{"compound": "a-HfO2 (6.7 OH/nm²)", "system": "Cl atom (bonded to W, and to Hf of the surface) of intact adsorbed WCl6, coverage 0.84 per nm²", "method": "HSE06 ΔSCF on r2SCAN+rVV10 geometries", "remark": "its lab check passed, but had no case like this; one small patch, and a learned potential made the glass; at best metastable, as a reacted form is lower; a bond of the surface opens", "BE(Cl 2p3/2) relative to E_vac of the surface prior to adsorption (single-line experimental calibration) [eV]": 202.49}